When Sr2RuGa (R3m) (+1.5% isotropic strain within the (0001) plane) is calculated with MS-PBEl, the N(E) within ~0.2 eV of EF is 0.826 states/eV per atom, the average Fermi velocity is 3.674 10⁵ m/s, the elastic strain energy is 4.435 meV atom⁻¹ and the mean biaxial stress (tension positive) is 1.397 GPa. When Zr3NiO (Cmcm) (+1.5% equibiaxial strain in (010), other strain components zero) is calculated with r2SCAN+rVV10, the N(E) within ~0.2 eV of EF is 0.664 states/eV per atom, the elastic strain energy is 8.567 meV atom⁻¹ and the mean biaxial stress (tension positive) is 5.498 GPa. When CaCuAg (Imma) is calculated with PBEsol, the N(E) within ~0.2 eV of EF is 0.615 states/eV per atom, the G_VRH is 20.68 GPa, the Hill Young's modulus EH is 56.41 GPa, the direction-averaged Drude plasma frequency is 4.794 eV, the (ρλ)_avg over directions is 12.63 10⁻¹⁶ Ω m² and the ν_VRH is 0.364. When Hf2N (P-3m1) is calculated with HSE12s, the N(E) within ~0.2 eV of EF is 0.524 states/eV per atom and the average Fermi velocity is 4.086 10⁵ m/s. We ran HSE06 on Cu2Te2S (C2/m) (+3% biaxial strain in the (001) plane, other dimensions held) and found that its N(E) within ~0.2 eV of EF is 0.273 states/eV per atom, its elastic strain energy is 13.03 meV atom⁻¹ and its mean biaxial stress (tension positive) is 2.567 GPa. We ran rVV10 on WNb2S2Se4 (P3m1) and found that its N(E) within ~0.2 eV of EF is 0.567 states/eV per atom, its G_VRH is 28.80 GPa, its Hill Young's modulus EH is 71.49 GPa, its elastic modulus C11 is 136.3 GPa, its elastic modulus C12 is 23.82 GPa and its elastic modulus C13 is 20.47 GPa. When Mn2RhIn (F-43m) is calculated with PBEsol (remark: not the ground state), the N(E) within ~0.2 eV of EF is 1.004 states/eV per atom, the average Fermi velocity is 2.282 10⁵ m/s, the spin polarisation in the vicinity of the Fermi level is -50.74 %, the elastic modulus C11 is 119.0 GPa, the elastic modulus C12 is 131.3 GPa and the elastic modulus C44 is 94.65 GPa. When SrLaAg2Ga2 (P-3m1) (+2.4% uniaxial strain along [11-20]) is calculated with PBEsol, the N(E) within ~0.2 eV of EF is 0.803 states/eV per atom and the longitudinal stress in uniaxial tension (+) or compression (−) is 1.615 GPa.